Simulation summary

Within r2SCAN meta-GGA, tetragonal MgRhAs (P4/nmm) is found to have a real part of the dielectric constant at a wavelength of 633 nm of 1.9 and an imaginary part of the dielectric constant at a wavelength of 633 nm of 6.5.

SrLaPd4Si4 (P4/mmm) was studied in r2SCAN meta-GGA, where its real part of the dielectric constant at a wavelength of 633 nm equals -6.1 and its imaginary part of the dielectric constant at a wavelength of 633 nm equals 8.2.

tetragonal Sc₄Mg₃Pt (P4/mmm) was studied in r2SCAN meta-GGA, where its real part of the dielectric constant at a wavelength of 633 nm equals -3.5 and its imaginary part of the dielectric constant at a wavelength of 633 nm equals 14.

tetragonal Sr₂AgIn₈ (P4/mmm) was studied in r2SCAN meta-GGA, where its real part of the dielectric constant at a wavelength of 633 nm equals -22 and its imaginary part of the dielectric constant at a wavelength of 633 nm equals 17.

tetragonal Tl₈Pb (I4/mmm) was studied in r2SCAN meta-GGA, where its real part of the dielectric constant at a wavelength of 633 nm equals -17 and its imaginary part of the dielectric constant at a wavelength of 633 nm equals 18.

tetragonal VCu₂ (I4/mmm) was studied in r2SCAN meta-GGA, where its real part of the dielectric constant at a wavelength of 633 nm equals -1.0 and its imaginary part of the dielectric constant at a wavelength of 633 nm equals 19.

ZrAg2 (P6/mmm) was studied in r2SCAN meta-GGA, where its real part of the dielectric constant at a wavelength of 633 nm equals -7.8 and its imaginary part of the dielectric constant at a wavelength of 633 nm equals 35.

Within r2SCAN meta-GGA, hexagonal ErPtAs (P6₃/mmc) is found to have a real part of the dielectric constant at a wavelength of 633 nm of 2.5 and an imaginary part of the dielectric constant at a wavelength of 633 nm of 14.

Within r2SCAN meta-GGA, rhombohedral Y₄MgRuZn₂ (R3̄m) is found to have a real part of the dielectric constant at a wavelength of 633 nm of 1.8 and an imaginary part of the dielectric constant at a wavelength of 633 nm of 17.

Within r²SCAN+U, CaLaNiO4 (I4mm) is found to have a real part of the dielectric constant at a wavelength of 633 nm of 2.4 and an imaginary part of the dielectric constant at a wavelength of 633 nm of 2.8.

orthorhombic Mg₂Pd₃Au₃ (Pmmm) was studied in r2SCAN meta-GGA, where its real part of the dielectric constant at a wavelength of 633 nm equals -9.6 and its imaginary part of the dielectric constant at a wavelength of 633 nm equals 20.

Within r2SCAN meta-GGA, monoclinic Ca₃Hf₂TiAs₆ (C2/m) is found to have a real part of the dielectric constant at a wavelength of 633 nm of 2.5 and an imaginary part of the dielectric constant at a wavelength of 633 nm of 12.